Calculated properties

crystal  theory  remark  result
P4mm PbTiO3(100) on F-43m ScPtSb(100)  r²SCAN+rVV10  -  work of separation 1.42 J/m²; shortest distance across 2.04 Å; interface dipole -0.670 eV
Ag(110) (Fm-3m) on Ag2BaSnSe4(001) (I222), lattice match 2  r²SCAN+rVV10  this method failed a lab check: work of separation  work of separation 0.997 J/m²
ScPt3(100) (Pm-3m) on Ca4P2O(110) (I4/mmm), lattice match 2  r²SCAN+rVV10  this method failed a lab check: work of separation  work of separation 1.95 J/m²
RuAl(110) (Pm-3m) on V(110) (Im-3m), lattice match 2  r²SCAN+rVV10  -  work of separation 5.75 J/m²; shortest distance across 2.47 Å; contact potential -0.149 eV
BaMoO3(110) (Pm-3m) on La2O3(110) (Ia-3)  r²SCAN+rVV10  this method failed a lab check: work of separation  work of separation 1.07 J/m²
As2Te3(001) (C2/m) on CdP2(100) (Pna21)  r²SCAN+rVV10  -  work of separation 0.451 J/m²; shortest distance across 2.35 Å; interface dipole -0.00804 eV
P63/mmc MoTe2(0001) on I41/a NbO2(100)  r²SCAN+rVV10  -  work of separation 0.350 J/m²; shortest distance across 3.26 Å; interface dipole 0.339 eV
Cu(100) (Fm-3m) on ScSb(100) (Fm-3m)  r²SCAN+rVV10  -  work of separation 1.93 J/m²; shortest distance across 2.53 Å; contact potential 0.257 eV